compound	symmetry	case	functional	calculated band gap [eV]	expt.
B2 RuHf	Pm-3m, No. 221	-	revPBE	0.00	-
Ba2LaTaO6	R-3, No. 148	under uniaxial strain of -1.5% in the [0001] direction	HSE06@PBE	5.28	-
In2SSe2	P3m1, No. 156	external pressure of 3 GPa	PBE+D3	0.00	-
CaHgF2I2	R-3m, No. 166	-	r2SCAN	2.67	-
ordered Ge0.25Si0.75O2	C2/m, No. 12	-	r2SCAN	4.69	-
ordered Hf0.5Zr0.5GeO4	I-4, No. 82	under uniaxial strain of -4.5% in the [001] direction	PBEsol	3.86	-
LuYZrTa	Pmm2, No. 25	-	PBEsol	0.00	-
SiC	P-6m2, No. 187	initialized in the P-6m2 phase	rev-vdW-DF2	1.60	SiC (hexagonal, c = 1.5117 nm, P63mc): band gap 2.86 eV (300 K)
MnSe	R-3m, No. 166	-	PBEsol	0.31	MnSe (NaCl type, Fm-3m): band gap 2.5 eV
Na4BN2Cl	P4/mmm, No. 123	-	LDA	1.10	-
Li5AgO2S	P4/mmm, No. 123	under uniaxial strain of +0.75% in the [100] direction	PBE0@PBE	4.26	-
ordered Ba0.5Ca0.5HfO3	P4/mmm, No. 123	-	HSE06@PBE	5.46	-